DFT results

Formula  Symmetry  Case  Theory  Remark  Result  experiment
SnMg  -  (100)-oriented film, about 11 Å thick (on the ordered crystal's own axes), with Cd for the outermost Mg  PBEsol+D3(BJ)  doubtful  density of states within about 0.2 eV of the Fermi energy 0.370 states/eV per atom  -
SiGe  Cm  neutral Si vacancy (site 2 of 6), 36-atom cell, Ge-rich  MACE-MPA-0 (machine-learned potential)  -  energy of formation 2.1 eV  -
ordered Sc0.8In0.2N  I4/mmm, No. 139  (110) surface, 9.1 Å film  HSE03  -  theoretical energy gap 1.8 eV  -
ReK2ICl5  I4mm, No. 107  -  PBE  -  mass density 3.392 g cm⁻³; average nearest-neighbor distance ⟨dNN⟩ 2.696 Å; a-axis length 7.289 Å; lattice parameter c 10.48 Å; average distance from I to the nearest atom 2.732 Å; average distance from Cl to the nearest atom 2.374 Å  -
TiNbO4  Cmmm  (010) surface, 13.5 Å film  SevenNet-0 (machine-learned potential)  -  γ_surf 0.5 J/m2  -
NbWO4  Cmmm  (100) surface, 3.5 Å film  PBE  -  average nearest-neighbor distance ⟨dNN⟩ 1.959 Å; film thickness t from the outermost nuclear positions 2.648 Å; shortest interatomic distance 1.926 Å  -
In4ScY7N12  I4/mmm, No. 139  -  r²SCAN+rVV10  -  volume 14 Å3/atom  -
TiGeO4  P-42_1m, No. 113  neutral Ge vacancy, 24-atom cell, from the pure elements  PBEsol  doubtful: it includes the strain energy of another functional's geometry  energy of formation 10.2 eV  -
ordered In0.4Ga0.6As  C2, No. 5  (100) surface, 18.5 Å film  HSE06@PBE  -  theoretical Eg^dir 1.433 eV  In0.4Ga0.6As (alloy, F-43m): band gap = 0.9 eV (polycrystal, direct, n-type, extrapolated to 0 K, optical absorption)
SnS2  Fd-3m  -  r2SCAN  -  theoretical energy gap 1.5 eV  SnS2 (hexagonal, P-3m1): band gap = 2.3 eV
ordered PbS0.8Se0.2  C2/m, No. 12  (010) surface, 4.3 Å film  rSCAN  doubtful: it includes the strain energy of another functional's geometry  γ_surf 0.2 J/m2  -
InGaAl2N4  P3m1  (11-20) surface, 8.1 Å film  SevenNet-l3i5 (machine-learned potential)  -  γ_surf 1.5 J/m2  -
C14 Cr2Nb  -  -  r2SCAN  -  E_form 0.2 eV per atom  Cr2Nb (Fd-3m): formation enthalpy = -5 kcal/mol (298 K)
VTiSiGe  Pmm2, No. 25  -  LDA  -  E_form -0.4 eV per atom  -
Cr2WSi6  C222, No. 21  -  PBEsol  without LO-TO splitting  highest-frequency Γ mode without LO–TO splitting 476 cm-1  -
ordered NaTa0.5Nb0.5O3  Fm-3m, No. 225  -  PBE  doubtful  hole effective mass mh* harmonically averaged over directions 1.653 mₑ  -